Calculated properties

Calculations on K2NiF4-type La2NiO4 with SCAN yield a magnetic moment per atom of 0.16 μ_B/atom.
Calculations on L12 GeNi3 (lattice fixed to that of Ni3Si) with DFT (PBE) yield a magnetic moment per atom of 0.00 μ_B/atom.
With PBE+U, we obtain for CrF2O3V (space group Cmcm, orthorhombic) a magnetic moment per atom of 0.43 μ_B/atom.
Calculations on BaCr2Ga2O7 (space group C2/c) with DFT (r2SCAN) yield a magnetic moment per atom of 0.50 μ_B/atom.